the reaction AlH3(N(CH3)3)* → AlH3* + N(CH3)3* on Al/Ni-terminated NiAl(110) precovered with 3.7 (Cp) per nm², 1.64 nm² cell / RPBE//rev-vdW-DF2 (remark: only an estimate, as no saddle converged; the reactant is unbound in this method, so this means little; the top lies below the separated reactants or products) / energy barrier for the surface reaction from the adsorbed initial state: -0.17 eV